Simulation summary

K₂Sb₂SSe₃ [P1] by PBEsol → formation enthalpy -0.69 eV atom⁻¹
SrCoCuGe₂ [I-4m2] by vdW-DF-cx → average DOS within approximately ±0.2 eV of the Fermi level 0.743 states/eV per atom, near-E_F spin polarization -17.43 %, max. atomic spin moment m_s 0.584 μB
Cs₂KCoC₆N₆ [Fm-3m] by PBEsol → lowest optical phonon frequency at Γ (imaginary shown as negative) -83.03 cm⁻¹
Ca2HgO3 [P-3m1] by mBEEF (remark: doubtful) → hole conductivity effective mass (directional harmonic mean) 0.886 m_0
Cs₃SeO₄F [I4/mcm] by SevenNet-0 (machine-learned potential) → modulus of rigidity (Hill average) 9.66 GPa, isotropic Young's modulus in the Voigt–Reuss–Hill (VRH) scheme 24.92 GPa, c11 28.87 GPa, c12 12.23 GPa, c13 15.94 GPa, c33 33.89 GPa
Sb₂O₂Se [Immm], 1.5 GPa by PBEsol → cell volume per atom 20.2 Å3/atom
TaMoNiAl [F-43m], [001] axis strained by +1.5%, remaining dimensions unchanged by HSE06 → calculated band gap 0.00 eV
Ir₃PtCu₂ [P4mm] by BLYP → average DOS within approximately ±0.2 eV of the Fermi level 1.028 states/eV per atom
NbReS₃Se [P3m1] by r2SCAN+rVV10+SOC → average DOS within approximately ±0.2 eV of the Fermi level 0.544 states/eV per atom, max. atomic spin moment m_s 0.802 μB, max. abs. orbital moment on a single atom 0.287 μB
CuCdHgGaSe₄ [I-4] by r2SCAN (remark: doubtful: the gap is so narrow that the bands may be inverted) → CBM effective mass 0.03 m_0
Mg₇Se₅Te₂ [R3m], +2% uniaxial strain parallel to [11-20] by r2SCAN → calculated smallest direct gap 2.134 eV
SnSi3O8 [Immm], -2.25% uniaxial strain along [100], other dimensions held by PBEsol → calculated band gap 3.93 eV